Compound  Symmetry  System  Method  Remark  Result
NH$_{3}$(ads) → NH$_{2}$(ads) + H(ads) on Mo(110) at a CH$_{2}$CHCH$_{2}$ precoverage of 1.8 nm⁻²  -  cell cross-section 1.12 nm^2  optB88-vdW//rev-vdW-DF2  not checked against measurements  energy of reaction with all species adsorbed separately -0.98 eV
the reaction 3/2 [RhCl(CO)2]2(g) + 11/2 SiH3N(CH3)2(g) → Rh3Si4(s) + 11/2 CH3NCH2(g) + 3/2 SiCl2(g) + 6 CO(g) + 11 H2(g)  -  -  r2SCAN+rVV10//rev-vdW-DF2  this method missed its lab check, putting depositions too far uphill  E$_{elec}$(products) − E$_{elec}$(reactants) 8.49 eV; Gibbs free energy of reaction at 200 °C and 1 bar partial pressure of each gas -3.64 eV; Gibbs free energy of reaction at 300 °C and 1 bar partial pressure of each gas -5.80 eV; Gibbs free energy of reaction at 400 °C and 1 bar partial pressure of each gas -7.98 eV
silylated SiO$_{2}$ (α-cristobalite, (101) face) with 2.4 –OSi(CH₃)₃ and 2.4 residual OH per nm²  -  C atom (in C3H6O2; bonded to 2 O and C, and to C of the surface) of reacted EtCOOH (turned into C4H9O2 (with CH3 from the slab, on Si)), surface concentration Γ = 0.61 nm⁻²  PBEsol ΔSCF on r2SCAN+rVV10 geometries  its lab check passed, but had no case like this; one of several forms of this termination; other products may be lower  C 1s binding energy (referenced to the vacuum level of the adsorbate-free surface, calibrated to one measured line) 292.58 eV
W_Cu substitutional defect in amorphous Cu$_{50}$Ta$_{50}$  -  mean value over the sites sampled  RPBE on r2SCAN geometries  not checked against measurements; a learned potential made the glass; only 2 sites gave a value  substitution energy relative to bulk W and bulk Cu 0.59 eV
an O vacancy with added H near the interface of amorphous Al2O3 on bixbyite In2O3(001)  -  1.9 Å into the amorphous Al2O3 from interface 1  TASK  one site in one model; one charge is only metastable; the passivant doesn't stay bonded at the defect; includes a wider rearrangement of the stack; its depth differs with its charge; the same calculation in HSE06 missed its lab check  ε(+3/+1) relative to the valence band maximum of bixbyite In$_{2}$O$_{3}$ 2.90 eV
reaction of [Ru(H$_{2}$O)$_{6}$]³⁺ with NO$_{2}$⁻ in water to give [Ru(NO$_{2}$)(H$_{2}$O)$_{5}$]²⁺ and H$_{2}$O  -  ligand, in any protonation state: nitrite  r2SCAN-D4/SMD//B3LYP-D4 with no outer waters  the same calculation in ωB97M-V/SMD missed its lab check; the method's mean absolute error on like measurements is 8.8 log units  log10 of the stability constant at 25 °C 21.7
amorphous InGaZnO4 of low density (4.75 g/cm³)  -  Ga atom (bonded to 4 O; 2.35 Å from the defect) at interstitial H (charge +1; as a hydroxyl; nearest metals Ga at 2.3 Å, Ga at 2.6 Å, In at 2.7 Å, Ga at 2.9 Å and Ga at 3.1 Å)  LAK on r2SCAN geometries  such values missed their lab check; a learned potential made the glass; includes a lasting rearrangement of the glass  ⁷¹Ga quadrupolar coupling constant C_Q 16.3 MHz
reaction AlF* → Al* + F* on Al-terminated γ-TiAl(110)  -  -  harmonic transition-state theory on optB88-vdW//rev-vdW-DF2  the same calculation in rev-vdW-DF2 missed its lab check on barriers; the saddle has no imaginary mode on a rigid slab  log10 of the rate constant of the forward reaction in s⁻¹ at 200 °C 3.4; log10 of the rate constant of the forward reaction in s⁻¹ at 300 °C 4.9; log10 of the rate constant of the forward reaction in s⁻¹ at 400 °C 6.1; 300 °C reverse rate constant per site at unit coverages, log10(k/s⁻¹) 12.2; base-10 logarithm of the reactive sticking coefficient at 300 °C 0.0
ZrO2  P42/nmc  interstitial Ag  hybrid DFT (HSE06)  -  shortest Ag–O bond length, q = +4 2.07 Å; shortest Ag–O bond length, q = +3 1.96 Å; shortest Ag–O bond length, q = +1 2.26 Å; shortest Ag–O bond length, q = -1 2.28 Å
gas-phase ion-pair process e⁻ + GeF(NH$_{2}$)$_{2}$ → GeF(NH$_{2}$)⁺ + NH$_{2}$⁻ + e⁻  -  -  B2GP-PLYP-D3(BJ)//ωB97X-D3(BJ)  not checked against measurements  thermochemical reaction threshold ΔE(0 K) 10.35 eV
clean TiN(100) versus amorphous Al$_{2}$O$_{3}$ with a surface OH density of 7.2 per nm²  -  initial uptake of Mo(C6H6)2 with no inhibitor, P$_{prec}$ = 10 Pa  transition-state theory on optB88-vdW//r2SCAN+rVV10 (no better than guessing on published processes)  r2SCAN+rVV10 missed its lab check on sticking probabilities; first steps on ideal surfaces, not a film's selectivity; one patch of a glass that a learned potential made; the slab has a lower form; this approach missed its lab check on selectivity; uptake on Al2O3 is rough  log10 of the uptake rate on TiN(100) over that on Al$_{2}$O$_{3}$ at 150 °C 4.1; log10 of the uptake rate on TiN(100) over that on Al$_{2}$O$_{3}$ at 250 °C 3.1; log10 of the uptake rate on TiN(100) over that on Al$_{2}$O$_{3}$ at 350 °C 2.5
bare AlN(10-10)  -  N atom (bonded to 2 C and Si, and to Al of the surface) of intact adsorbed SiMe3(NMe2), coverage 1.08 per nm²  HSE06 ΔSCF on r2SCAN+rVV10 geometries  its lab check passed, but had no case like this; at best metastable, as a reacted form is lower  N 1s binding energy (referenced to the vacuum level of the adsorbate-free surface, calibrated to one measured line) 404.85 eV; E$_{B}$(N 1s) − E$_{B}$(substrate N 1s) 3.73 eV
thermal ALD of ruthenium films on Ru(0001) from RuF5, with B2H6 as the second reactant  -  doses: 10 Pa for 2 s then 100 Pa for 10 s, with 5 s purges  a mean-field microkinetic model on optB88-vdW//rev-vdW-DF2 (worse than guessing on published processes)  this model missed its lab check; near this end, the outcome rests on a by-product's vapour pressure, which is very unsure  low-temperature edge of the ALD window for temperatures scanned from 50 to 400 °C 175 °C
aluminium antimonide  -  Cu$_\text{Al}$ center, -2 charge state, 1 × 10²⁰ defects per cm³, excluding phonon scattering by free carriers  HSE06 (partly with r2SCAN force constants) + T-matrix and Boltzmann transport  the same calculation in r2SCAN missed its lab check on dopants that give free carriers; the defect's scattering is probably a little low  mode-averaged phonon-defect scattering rate at 0.5 THz with only the interatomic force constants (IFCs) perturbed 0.018 ns⁻¹; mode-averaged phonon-defect scattering rate at 1 THz with only the interatomic force constants (IFCs) perturbed 0.37 ns⁻¹; mode-averaged phonon-defect scattering rate at 1.5 THz with only the interatomic force constants (IFCs) perturbed 4.3 ns⁻¹; mode-averaged phonon-defect scattering rate at 2 THz with only the interatomic force constants (IFCs) perturbed 25 ns⁻¹; mode-averaged phonon-defect scattering rate at 3 THz with only the interatomic force constants (IFCs) perturbed 32 ns⁻¹
amorphous Ga-Zn oxide (Ga:Zn = 1:5)  -  O vacancy holding one H (charge 0; as H on metal; the missing O was bonded to 1 Ga and 3 Zn; nearest metals Ga at 1.7 Å, Zn at 2.0 Å, Zn at 2.0 Å, Zn at 2.2 Å and Zn at 3.1 Å)  hybrid DFT (HSE06)  not checked against measurements; a learned potential made the glass  energy relative to the average of the two neighboring charge states (positive if this form is never stable) 0.79 eV
non-crystalline In-Zn oxide of metal composition In:Zn = 1:3  -  Zn atom (with a share of the trapped electrons; neighbours O at 1.97, 1.99 and 2.14 Å; nearest metal Zn at 2.54 Å; 1.82 Å from the defect) at an O vacancy (charge 0; the missing O was bonded to 1 In and 3 Zn; nearest metals Zn at 1.4 Å, Zn at 1.8 Å, In at 2.0 Å, Zn at 2.5 Å and Zn at 3.1 Å)  HSE06 ΔSCF on r2SCAN geometries  not checked against measurements; a learned potential made the glass; the structure isn't a minimum in HSE06  zinc 2p core-level binding energy minus its mean value in the film without defects -0.03 eV
wurtzite Al$_{0.926}$Mg$_{0.037}$Zr$_{0.037}$N, 180° domain wall, (10$\bar{1}$0) wall plane  -  inversion domain boundary of zigzag IDB* type, one randomly generated alloy arrangement with 216 sites  PBEsol on r2SCAN+rVV10 geometries  not checked against measurements  domain wall energy per unit area 222 mJ/m²; average Peierls-type barrier for one-step motion of a flat domain wall 439 mJ/m²
the reaction HCO* → CO* + H* on Si-terminated PtSi(011) (axes b < a < c)  -  -  r2SCAN+rVV10//rev-vdW-DF2  the same calculation in rev-vdW-DF2 missed its lab check  transition-state energy relative to the adsorbed reactant 0.85 eV
alpha-aluminum(III) oxide  R$\bar{3}$c  Mo$_\text{Al}$ center, charge state +3, free-carrier scattering neglected, defect concentration 1 × 10²⁰ cm⁻³, directionally averaged  HSE06 (partly with r2SCAN force constants) + T-matrix and Boltzmann transport  the same calculation in r2SCAN missed its lab check on dopants that give free carriers; may not be converged in the phonon mesh  phonon thermal conductivity at 300 K with the defect's mass mismatch but unchanged force constants 30.2 W/(m K)
Ca-substituted wurtzite ZnS (16.7% cation-site substitution)  -  unstressed single-domain crystal, disorder represented by a single Zn$_{40}$Ca$_{8}$S$_{48}$ quasirandom cell  DFT (r2SCAN)  not checked against measurements  elastic tensor component C$_{11}$ 99 GPa; elastic tensor component C$_{12}$ 55 GPa; elastic tensor component C$_{13}$ 48 GPa; elastic tensor component C$_{33}$ 89 GPa; elastic tensor component C$_{44}$ 22 GPa
the Rh vacancy on fcc Rh(100)  -  ideal cut  PBEsol + transition-state theory with r2SCAN vibrations  the same calculation in r2SCAN missed its lab check on pure metals' adatoms  log10 of the surface-defect hopping diffusivity in cm²/s at 300 °C -11.5; log10 of the surface diffusivity δD_s in cm³/s at 100 °C -34.8; log10 of the surface diffusivity δD_s in cm³/s at 300 °C -25.7; log10 of the surface diffusivity δD_s in cm³/s at 400 °C -23.2
polar orthorhombic (Pca21) HfO2 with Al on 12.5% of the cation sites and compensating vacancies on 3.12% of the O sites, with the dopants clustered on neighbouring sites  -  stress-free, Hf28Al4O62 cell  hybrid DFT (HSE06)  -  orientationally averaged static dielectric constant, clamped cell 19.9; long-axis (a) static dielectric constant, strain-clamped 17.2; clamped static relative permittivity along b 21.0; clamped static relative permittivity along the polar axis c 21.4
exchange reaction C$_{2}$H$_{5}$NO$_{2}$ + [MoO$_{3}$(C$_{2}$H$_{4}$NO$_{2}$)(H$_{2}$O)]⁻ ⇌ H$_{2}$O + [MoO$_{3}$(C$_{2}$H$_{4}$NO$_{2}$)(C$_{2}$H$_{5}$NO$_{2}$)]⁻ in aq. solution  -  ligand, in any protonation state: glycinate  r2SCAN-D4/SMD//B3LYP-D4 with no outer waters  not checked against measurements, and ωB97M-V/SMD's mean absolute error on binding constants is 8.1 log units  log10 equilibrium constant (25 °C) 1.4
polar orthorhombic (Pca21) ZrO$_{2}$ with Al on 6.25% of the cation sites and F on 3.12% of the anion sites  -  fully relaxed, single Zr$_{30}$Al$_{2}$O$_{62}$F$_{2}$ SQS  r2SCAN+rVV10  -  average effective coordination number of Al 5.0; mean bond length at Al sites 1.903 Å; average effective coordination number of Zr 6.6; mean bond length at Zr sites 2.137 Å; average effective coordination number of O 3.3; mean bond length at O sites 2.120 Å